First-principles data

crystal, symmetry, case, functional, density of states within about 0.4 eV of the Fermi level [states/eV per atom]
Nb4S3Se5, "P3m1, no. 156", under uniaxial strain of +2.4% in the [1-100] direction, HISS, 0.607